First-principles data

Formula, Space group, Case, Functional, Remark, Result, experimental value
FeMnNi3Pd3, #99, -, GGA-PBEsol, -, lattice constant a 3.723 Å; lattice constant c 7.216 Å, -
LaFe4Al8, I4/mmm, "neutral Al vacancy (10-fold site), 26-atom cell", GGA-PBEsol, doubtful, net spin moment of the cell 11.66 μB, -
CaMg6Zn6, #191, -, HSE, -, density of states within about 0.4 eV of the Fermi level 0.268 states/eV per atom, -
magnesium fluoride (MgF2), #60, "(010) slab, 8.3 Å film", HSE, -, calculated smallest direct gap 8.603 eV, "bulk MgF2 (P42/mnm): optical gap = 11.8 eV (single crystal, approximate one-photon absorption edge)"